First-principles data

the reaction Rh(C2H4)2(Cp)* + H* → Rh(C2H4)2* + CpH* on Rh(211); optB88-vdW//rev-vdW-DF2 (remark: the same calculation in rev-vdW-DF2 missed its lab check; only an estimate, as no saddle converged); activation barrier from the separately adsorbed reactants 0.78 eV
H transfer from N₂H₄* to Me-amd* to form HMe-amd* and NH₂NH* on Ru(101̄1), HMe-amd: N,N'-dimethylacetamidine, Me-amd: N,N'-dimethylacetamidinate; RPBE//rev-vdW-DF2; activation barrier from the separately adsorbed reactants 0.84 eV
the reaction CuH* + H* → Cu* + H2* on Cu(111); optB88-vdW//rev-vdW-DF2 (remark: the same calculation in rev-vdW-DF2 missed its lab check); activation barrier from the separately adsorbed reactants 0.71 eV
surface step Ir(CH₂CHCH₂)(CO)₃* + O* → Ir(CH₂CHCH)(CO)₃* + OH* on the (111) face of iridium; rev-vdW-DF2 (remark: this method missed its lab check; a bond is so stretched that an adsorbate may be little more than its pieces; a ligand is bound by another atom than usual); activation barrier from the separately adsorbed reactants 1.37 eV
surface reaction Mo(acac)2(ads) + H(ads) → Mo(acac)(ads) + Hacac(ads) on Mo(110), Hacac: acetylacetone (enol), acac: acetylacetonate; r²SCAN+rVV10//rev-vdW-DF2 (remark: the same calculation in rev-vdW-DF2 missed its lab check; a lower path, on which other bonds change too, may exist; only an estimate, as no saddle converged); activation barrier from the separately adsorbed reactants 3.37 eV
reaction Ti(N(CH3)2)4* + H* → Ti(N(CH3)2)3* + HN(CH3)2* on Si-terminated TiSi(210) (axes b < c < a); RPBE//rev-vdW-DF2; activation barrier from the separately adsorbed reactants 0.51 eV
elementary step AlH₃Br* + TaBr₄* → TaHBr₄* + AlH₂Br* on Al-terminated Al₃Ta(110); RPBE//rev-vdW-DF2; activation barrier from the separately adsorbed reactants 1.06 eV
F* + HI* → I* + HF* on W(110); r²SCAN+rVV10//rev-vdW-DF2 (remark: the same calculation in rev-vdW-DF2 missed its lab check); activation barrier from the separately adsorbed reactants 0.08 eV
the reaction SiF* + H* → HF* + Si* on Si-terminated tetragonal MoSi2(112); RPBE//rev-vdW-DF2 (remark: the surface itself rearranges); activation barrier from the separately adsorbed reactants 2.00 eV
TiCl₂* + H* → TiCl* + HCl* over the Al-terminated γ-TiAl (110) surface; RPBE//rev-vdW-DF2 (remark: may include the slab's own magnetism); activation barrier from the separately adsorbed reactants 2.17 eV
the reaction CoH* + H* → Co* + H2* on Si-terminated CoSi2(111); RPBE//rev-vdW-DF2 (remark: probably too high; only an estimate, as no saddle converged); activation barrier from the separately adsorbed reactants 0.35 eV
the reaction CCHCHC* + O* → CCHCC* + OH* on Co(0001); r²SCAN+rVV10//rev-vdW-DF2 (remark: the same calculation in rev-vdW-DF2 missed its lab check; its magnetic state may differ from rev-vdW-DF2's); activation barrier from the separately adsorbed reactants 1.61 eV